{"formula": "Mn2Co5", "sg": "R-3m", "xc": "r2SCAN meta-GGA", "total magnetic moment per atom [μB/atom]": 2.26}
{"formula": "pyrolusite (MnO2)", "case": "+1.5% biaxial strain parallel to (001)", "xc": "r2SCAN meta-GGA", "total magnetic moment per atom [μB/atom]": 0.00}
{"formula": "Co4Ni5Pt", "sg": "Amm2", "case": "sheared by +5.4% between the [100] and [001] axes", "xc": "SOGGA11", "total magnetic moment per atom [μB/atom]": 1.00}
{"formula": "Na3Mn2BiO6", "sg": "C2", "case": "+1.5% biaxial strain in the (001) plane", "xc": "DD-r2SCANH", "total magnetic moment per atom [μB/atom]": 0.00}